{"compound": "oxidative addition RhCl(PF3)2(g) + CH3OH(g) → RhH(CH3O)Cl(PF3)2(g)", "method": "transition-state theory with Eckart tunneling on ωB97M-V//ωB97X-D3(BJ)", "remark": "this method missed its lab check on rates; may be far slower at low pressure", "log10(k∞/cm³ molecule⁻¹ s⁻¹) at 100 °C": -25.2, "log10(k∞/cm³ molecule⁻¹ s⁻¹) at 200 °C": -23.0, "log10(k∞/cm³ molecule⁻¹ s⁻¹) at 300 °C": -21.5, "log10(k∞/cm³ molecule⁻¹ s⁻¹) at 400 °C": -20.4}
{"compound": "monoclinic HfO2", "system": "hafnium interstitial, charge -1, spin 1/2, about C1 symmetry, nucleus: Hf with 7 O at 2.08 to 2.32 Å and 1 Hf at 2.61 Å, 2.61 Å from the atom with the most spin", "method": "DFT-HSE06", "site spin magnetisation (Voronoi-cell integration) [electrons]": 0.133, "PAW-sphere s spin population of the atom [electrons]": 0.001, "p-projected spin magnetization within the atom's PAW sphere [electrons]": 0.002, "d-orbital spin population in the atom's PAW sphere [electrons]": 0.128}
{"compound": "gas-phase reaction Cr(acac)3 + H2O → Cr(OH)(acac)2 + Hacac", "system": "acac: acetylacetonato", "method": "transition-state theory on ωB97M-V//PBE0-D3(BJ)", "remark": "not checked against measurements; the saddle lies below the separated products; the barrier from the reactants' complex may be much higher", "log10(k_obs/s⁻¹) under pseudo-first-order conditions, 100 Pa co-reactant, 200 °C": -7.4, "log10(k_obs/s⁻¹) under pseudo-first-order conditions, 100 Pa co-reactant, 300 °C": -5.5, "log10(k_obs/s⁻¹) under pseudo-first-order conditions, 100 Pa co-reactant, 400 °C": -4.2}
{"compound": "D022 Al3Nb(112) / 4 atomic planes of hcp Ru(0001) / D022 Al3Nb(112) junction", "system": "bottom/middle/top, surface cell ratio 3:13:3, ε_max = 2.7%, in-plane rotation of close-packed rows between adjacent crystals 19° (lower interface), 19° (upper interface), leads co-oriented", "method": "RPBE", "remark": "the same calculation in r2SCAN missed its lab check; an idealized interface", "Dupré work of adhesion WA between Ru and the Al3Nb on top of it [J/m²]": 3.40}
{"compound": "the gas-phase reaction V(OEt)4 + NH3 → V(NH2)(OEt)3 + EtOH", "method": "transition-state theory on PBE0-D3(BJ)", "remark": "not checked against measurements; the barrier from the reactants' complex may be much higher", "log10(k_obs/s⁻¹) under pseudo-first-order conditions, 100 Pa co-reactant, 200 °C": -4.3, "log10(k_obs/s⁻¹) under pseudo-first-order conditions, 100 Pa co-reactant, 300 °C": -3.2, "log10(k_obs/s⁻¹) under pseudo-first-order conditions, 100 Pa co-reactant, 400 °C": -2.5}
{"compound": "HfO2:Sn (Pca2₁, Sn on 6.25% of cation sites)", "system": "ε_biax = +2%, (001) film, one Hf30Sn2O64 SQS, monodomain, axes: 1 long, 3 along P (P = 0 in fluorite)", "method": "DFT-r2SCAN", "remark": "not checked against measurements", "piezoelectric strain coefficient d33,f of a clamped thin film, normal to the film plane [pm/V]": -6.66}
{"compound": "clean β-Ga2O3(010) surface", "system": "reaction Ga(CF3COO)2* + CF3COOH(g) → Ga(CF3COO)3* + H* (on O) at a top Ga atom (originally bonded to 3 O), 1.37 nm² surface cell", "method": "RPBE//r2SCAN+rVV10", "remark": "not checked against measurements; a state may be metastable; crowded by its periodic images; the surface is metastable, as it has a lower form", "energy change on ligand uptake [eV]": -1.12}
{"compound": "Mo(NH2)Cl3* dissociation to Mo(NH2)Cl2* and Cl* on the Mo/N termination of β-Mo2N(001)", "method": "r2SCAN+rVV10//rev-vdW-DF2", "remark": "the same calculation in rev-vdW-DF2 missed its lab check; may include the slab's own magnetism", "barrier height from the adsorbed reactant to the transition state [eV]": 0.73}
{"compound": "rutile GeO2", "system": "phosphorus-on-germanium substitution, direction-averaged, q = +1, n_def = 1e20 cm⁻³, carrier-phonon scattering not included", "method": "HSE06 (partly with r2SCAN force constants) + T-matrix and Boltzmann transport", "remark": "the same calculation in r2SCAN missed its lab check on dopants that give free carriers", "phonon thermal conductivity at room temperature with the defect's mass mismatch but unchanged force constants [W/(m K)]": 49.7}
{"compound": "gas-phase reaction MoO2Br2 + Si(OH)(OSiH3)3 → MoO2(OSi(OSiH3)3)Br + HBr", "system": "second reactant: a molecular model of a lone silanol; surface modeled: silica", "method": "r2SCAN-D4//ωB97X-D3(BJ)", "remark": "not checked against measurements", "H(products) − H(reactants) at 298 K [kJ mol⁻¹]": 5.3}
{"compound": "amorphous InGaZnO4", "system": "Ga atom (bonded to 4 O; 3.02 Å from the defect) at interstitial H (charge +1; as a hydroxyl; nearest metals Ga at 2.4 Å, Ga at 2.5 Å, Zn at 2.7 Å, Ga at 3.0 Å and Ga at 3.1 Å)", "method": "DFT-r2SCAN", "remark": "not checked against measurements; a learned potential made the glass; without the cell's charged background, about 0.2 eV higher per unit of positive charge; with the core hole its sign may differ", "initial-state ΔBE(Ga 1s) vs. the Ga mean in the defect-free film [eV]": -0.12, "initial-state Ga 1s core-level binding energy shift relative to the same atom in the defect-free structure [eV]": -0.06}
{"compound": "SiHCl on Cu(111)", "method": "rev-vdW-DF2", "shortest adsorbate-to-substrate Si–Cu bond distance [Å]": 2.30, "intra-adsorbate Si–H bond length [Å]": 1.50, "intra-adsorbate Si–Cl bond length [Å]": 2.10}
{"compound": "the gas-phase dissociative ionization e⁻ + SiClBr2I → SiClBr2⁺ + I + 2 e⁻", "method": "CCSD(T)//ωB97X-D3(BJ)", "remark": "not checked against measurements", "thermochemical threshold at 0 K [eV]": 10.62}
{"compound": "MoO(OH)Cl2/MoSi2(10-11) (hexagonal phase, Si termination)", "method": "RPBE//rev-vdW-DF2", "remark": "the same calculation in rev-vdW-DF2 missed its lab check; some starts fell apart, so it may be short-lived", "formation energy taking Mo(s), HCl(g), H2O(g) and H2(g) as the reference states [eV]": -1.96}
{"compound": "amorphous SiO2 with 4.1×10¹⁴ OH/cm²", "system": "reaction O-[C5H15N2Si]* + Hf(NMe2)4 → O-Hf(NMe2)3* + [C5H15N2Si]NMe2 (Hf(NMe2)4 = tetrakis(dimethylamido)hafnium) at a full inhibitor layer of tris(dimethylamino)(methyl)silane (bound by SiMe(NMe2)3 + H* → SiC5H15N2* + C2H7N; 1.4 per nm²), less one molecule per cell,, cell footprint 1.45 nm², gas pressure set to 10 Pa", "method": "transition-state theory on rev-vdW-DF2//r2SCAN+rVV10", "remark": "not checked against measurements; one patch of a glass that a learned potential made; the slab has a lower form; with estimated vibrations", "log10 of the forward rate constant from the adsorbed state (s⁻¹) at 250 °C": -8.6}
{"compound": "gas-phase dissociative ionization e⁻ + ZrCp(NH2) → Zr(NH2)⁺ + Cp + 2 e⁻", "method": "r2SCAN-D4//ωB97X-D3(BJ)", "remark": "not checked against measurements", "thermochemical threshold at 0 K [eV]": 10.44}
{"compound": "an O vacancy near the interface of monoclinic HfO2(001) on amorphous SiO2", "system": "3.5 Å into the amorphous SiO2 from interface 2, at a site bonded to 2 Si", "method": "DFT-HSE06", "remark": "one site in one model", "total spin magnetisation in charge state 0 [Bohr magnetons]": 0.00, "minimum Si–Si distance across the vacancy (q = 0) [Å]": 2.30}
{"compound": "gas-phase reaction e + Be(OH)2 → OH⁺ + Be(OH) + 2e", "method": "B2GP-PLYP-D3(BJ)//ωB97X-D3(BJ)", "remark": "not checked against measurements", "thermochemical threshold at 0 K [eV]": 18.77}
{"compound": "c-BN", "system": "lithium at an interstitial site", "method": "DFT-HSE06", "shortest Li–N separation, defect charge +1 [Å]": 1.61}
{"compound": "gaseous SnF2(OH)", "system": "name: difluoro(hydroxo)tin", "method": "ωB97X-D3(BJ)", "Hirshfeld atomic charge of Sn [e]": 0.74, "Hirshfeld charge q(F) per atom [e]": -0.28, "hydroxo ligand Hirshfeld charge q(OH) [e]": -0.17, "Hirshfeld spin density on Sn": 0.64, "Hirshfeld ρs per F atom": 0.10, "Hirshfeld spin density on the hydroxide ligand": 0.17}
{"compound": "YF3(s)", "space_group": "Pnma", "system": "etch reaction YF3(s) + 3 CH4(g) → Y(CH3)3(g) + 3 HF(g)", "method": "HSE06-D3(BJ)//r2SCAN+rVV10", "remark": "only r2SCAN+rVV10 has a lab check's verdict", "total reaction energy per atom removed [eV]": 12.46}
{"compound": "amorphous phase of In-Ga-Zn-O with 2:1:3 cation stoichiometry", "system": "Zn atom (bonded to 4 O; 3.81 Å from the defect) at an O vacancy (charge 0; the missing O was bonded to 1 In, 2 Ga and 1 Zn; nearest metals Ga at 1.5 Å, In at 1.9 Å, Zn at 2.0 Å, Ga at 2.4 Å and In at 3.2 Å)", "method": "LAK on r2SCAN geometries", "remark": "such values missed their lab check; a learned potential made the glass; the sign means little, as η is near 1", "⁶⁷Zn quadrupolar coupling constant C_Q [MHz]": -14.4}
{"compound": "non-crystalline Ga-Zn oxide of metal composition Ga:Zn = 1:2", "system": "Zn atom (with a share of the trapped electrons; neighbours O at 2.01, 2.04 and 2.08 Å; nearest metal Zn at 2.50 Å; 1.87 Å from the defect) at an O vacancy holding one H (charge -1; as H on metal; the missing O was bonded to 4 Zn; nearest metals Zn at 1.6 Å, Zn at 1.8 Å, Zn at 1.9 Å, Zn at 2.1 Å and Zn at 2.9 Å)", "method": "LAK on r2SCAN geometries", "remark": "such values missed their lab check; a learned potential made the glass; it may ionize in a larger cell; metals trap two of the electrons, and in HSE06 such forms are almost never as stable as charge +1", "⁶⁷Zn quadrupolar coupling constant C_Q [MHz]": -17.2, "quadrupolar asymmetry parameter ηQ": 0.88}
{"compound": "O(2×2)/Ru(0001) surface with hcp-site O at 1/4 ML coverage", "system": "F atom (in FN; bonded to N) of reacted NF3 (split into FN (on Ru) and 2 × F (on Ru)), 0.99 nm⁻² coverage", "method": "r2SCAN ΔSCF on r2SCAN+rVV10 geometries", "remark": "its lab check passed, but had no case like this; other products may be lower", "F 1s core-level binding energy relative to EF (calibrated against one experimental peak) [eV]": 684.14}